Formula	Space group	Case	Functional	Remark	Result
Ti2InPb	P4/mmm	-	r2SCAN	-	largest atomic magnetic moment 1.04 μB; magnetic polarization J 0.00 T; absolute DOS spin polarization at EF 0.00 %; E(lowest non-FM order) − E(FM) -57 meV per magnetic atom
tetragonal NiPdPt₂	#123	-	r2SCAN	-	magnetic moment 0.52 Bohr magnetons per atom
orthorhombic CsAgTe(102) surface	#63	-	r2SCAN+rVV10	-	surface energy per unit area 0.25 J/m²
trigonal WAlGe	#153	slab: large	r2SCAN	-	E_ads(C) from r2SCAN 1.69 eV
orthorhombic LaRu₂P₂	#71	-	r2SCAN	-	volume 18.6 A^3/atom
orthorhombic Gd₂GaHf₃N₃	#63	-	r2SCAN	-	theoretical density 11.12 g cm⁻³; formation energy with respect to competing phases 8 meV/atom; cohesive energy per atom 6.38 eV per atom; D(EF) 0.27 per eV per atom
rhombohedral CoGaSn	#166	-	r2SCAN	with spin-orbit coupling	formation energy with respect to competing phases 141 meV/atom
Zn8Ta7O24(HCO3)	Pm	-	r2SCANh	-	theoretical density 6.39 g cm⁻³; formation energy with respect to competing phases 154 meV/atom
tetragonal GeSi₉	#82	-	the study of doping limits (r2SCAN, against HSE06's band edges)	-	CBM energy minus n-type Fermi-level pinning energy -1.32 eV; p-type Fermi level limit above Ev -1.41 eV
MnRh2Al4	R-3m	-	r2SCAN	-	largest atomic magnetic moment 3.47 μB; magnetic polarization J 0.00 T; absolute DOS spin polarization at EF 0.00 %; E(lowest non-FM order) − E(FM) -12 meV per magnetic atom
triclinic Pb₃Y₄O₁₂	#2	-	r2SCAN	-	compression modulus 147 GPa
tetragonal LaCuAl₃	#107	-	r2SCAN	-	magnetic moment 0.00 Bohr magnetons per atom